Computed values

crystal	symmetry	case	theory	remark	result
aqueous cleavage of the Si-O bond of Si(OH)3-OC(O)CH3 (a cluster model of deposited SiO2) by HF with H3O⁺	-	3 extra explicit H2O, [preassociated etchant] = 1 M, associative mechanism	PBE0-D3(BJ)/SMD//B3LYP-D4	this method missed its lab check; the change with temperature is unreliable	log10 of the Eyring rate constant per bond (s⁻¹) at 80 °C and 1 M preassociated etchant 4.0
α-cristobalite SiO2(101) with 2.4 OSiMe3 and 2.4 OH per nm²	-	N atom (in a molecule with no bond to the surface; bonded to C and Mo; one of 2 alike) of intact adsorbed Mo(NtBu)2(NMe2)2, coverage 0.61 per nm²	PBEsol ΔSCF on r²SCAN+rVV10 geometries	not checked against measurements; one of several forms of this termination	core-level N 1s binding-energy shift (relative to N bonded to C and Mo in gaseous Mo(NtBu)2(NMe2)2) -0.80 eV
R3m InGaZnO₄ with S substituted for 1.56% of the O atoms (7.7×10²⁰ cm⁻³)	-	Ga/Zn layer-ordered crystal, charge-neutral dopants repeated periodically, Ga_1Zn_3-coordinated site of symmetry 3m, cell at the pristine-host r2SCAN lattice, spin-orbit omitted	DFT (r2SCAN)	the same calculation in HSE06 missed its lab check; another form is close in energy, and other methods may prefer it	computed change in Eg with doping (host-like valence edge to host-like conduction edge) -0.153 eV
indium gallium zinc oxide InGaZnO₄	P2/m, no. 10	tin at the gallium position complexed with zinc on the gallium site, Ga and Zn ordered in rows, charge +1, spin 1/2, about C1 symmetry, nucleus: O with 1 Ga at 1.94 Å and 2 Zn at 2.06 to 2.11 Å, with the most spin	r²SCAN on HSE06 geometries	in a test radical the isotropic part was over 25% off the all-electron value	isotropic hyperfine parameter a for ¹⁷O -71.8 MHz; anisotropic part b of the ¹⁷O hyperfine interaction (A∥ = a_iso + 2b) -84.1 MHz
H-adatom-decorated Ru_Mo in isolated 1L 2H-MoS₂	-	-	rev-vdW-DF2	such values missed their lab check	(+/0) donor level above the valence band 0.85 eV; (+/0) donor level below the conduction band 0.87 eV; (+1/0) charge transition level relative to the vacuum level -5.31 eV; (0/−) acceptor level above the valence band 1.61 eV; (0/−) acceptor level below the conduction band 0.12 eV; (0/-1) charge transition level relative to the vacuum level -4.55 eV
regular Zn atom (as a self-trapping site) near the interface of amorphous Al2O3 on amorphous InGaZn4O7	-	3.5 Å into the amorphous InGaZn4O7 from interface 2, at a site bonded to 4 O, Fermi level at the VBM of amorphous InGaZn4O7	HISS	one site in one model; not checked against measurements	relative formation energy at q = 0, referenced to the neutral site as built 0.00 eV
MoF₅* → MoF₄* + F* on Mo(110) precovered with 10.7 F/nm²	-	slab cell with a surface area of 1.12 nm²	harmonic transition-state theory on optB88-vdW//rev-vdW-DF2	the same calculation in rev-vdW-DF2 missed its lab check on clean surfaces' barriers; the layer has a lower arrangement that the search missed; the layer rearranges into a higher form than its reference, and a lower one may exist; may be too fast, as any rise to the separated fragments isn't counted	log10 γ (reaction probability per gas-phase collision with the surface, no blocking by the layer, 300 °C) 0.0
monoclinic ZrO2	P21/c	Tc on Zr's site, charge +2, spin 1/2, about C1 symmetry, nucleus: O with 1 Tc at 1.81 Å and 2 Zr at 2.27 to 2.28 Å, 1.81 Å from the atom with the most spin	r²SCAN on HSE06 geometries	in a test radical the isotropic part was over 25% off the all-electron value	isotropic hyperfine parameter a for ¹⁷O -2.59 MHz; anisotropic part b of the ¹⁷O hyperfine interaction (A∥ = a_iso + 2b) -12.4 MHz